Formula	Symmetry	Functional	Result
NaCl2F8	C2/c	r2SCAN	mean Bader charge (Na) 0.92 e; mean Bader charge (Cl) 1.43 e; mean Bader charge (F) -0.47 e
KY2CuBr8	P-1	r²SCAN+rVV10	mean Bader basin volume (K) 21.0 Å³; mean Bader basin volume (Y) 15.0 Å³; mean Bader basin volume (Cu) 18.3 Å³; mean Bader basin volume (Br) 39.4 Å³
tetragonal KAgC₂	P4/mmm	r2SCAN	mean electron mass 0.56 electron masses
orthorhombic Hf₂PtZn	Amm2	r2SCAN	mean Bader basin volume (Hf) 14.8 Å³; mean Bader basin volume (Pt) 25.3 Å³; mean Bader basin volume (Zn) 18.7 Å³